1. Ca1 Cd1 Mg1 O3 (space group C2/m, No. 12): PBEsol+D3(BJ) calculated band gap 1.66 eV
2. Re1 S3 Se1 Sn1 (space group P3m1, No. 156): SCAN density of states within about 0.4 eV of the Fermi level 0.375 states/eV per atom
3. beta-indium monoselenide, two-dimensional (2D) nanosheet, 1-layer: LDA energy of formation -0.44 eV per atom
4. Al2 Bi1 O6 Y1 (space group R32, No. 155), Sr-for-Y substitution, 1-in-4 replacement: MS2 (remark: doubtful) net spin moment of the cell 0.435 μB, largest spin moment on one atom 0.052 μB
5. In3NAs2 (space group I-4m2), (100) surface, 4.1 Å film: PBEsol electron affinity 4.44 eV
6. Co2 Fe1 Zn1 (space group P4/mmm, No. 123), (110) face, 4.0 Å thick layer: PBE mean distance to the nearest neighbour 2.412 Å, distance between the film's outermost nuclei 2.659 Å, shortest distance between two atoms 2.357 Å
7. Au2 Y3, slab cut parallel to the (100) plane, ca. 8 Å thick: PBEsol density of states within about 0.2 eV of the Fermi level 1.164 states/eV per atom
8. Cd3 S1 Se2 (space group Imm2, No. 44), (100) face, 6.5 Å thick layer: PBE surface energy 0.32 J/m²
9. Cr1 Mn1 Nb2 P2 (space group Pmn21, No. 31), (100) face, 7.0 Å thick layer: PBEsol mean distance to the nearest neighbour 2.375 Å, distance between the film's outermost nuclei 5.460 Å, shortest distance between two atoms 2.243 Å
10. ordered NbAs0.5P0.5 (space group Imm2, No. 44), (100) face, 5.0 Å thick layer: optB88-vdW density of states within about 0.2 eV of the Fermi level 0.777 states/eV per atom
11. ordered In0.5Ga0.25Al0.25P (space group Cm, No. 8), at a (001) biaxial strain of -2%, indices referred to the ordered structure's axes: PBEsol lattice constant a 13.00 Å, lattice constant b 3.918 Å, lattice constant c 7.045 Å
12. C1 Hf1 N1 Zr1 (space group P4/mmm, No. 123), neutral interstitial N, relative to the pure elements, supercell of 32 atoms: PBEsol defect formation energy 2.89 eV